At the DFT (PBE) level, a 2D form of boron phosphide shows an electron affinity of 4.2 eV.
According to PBE+D3, a (010) slab of MgCaF4 (Cmmm, orthorhombic) (3.6 Å thick film) has an electron affinity of 3.2 eV.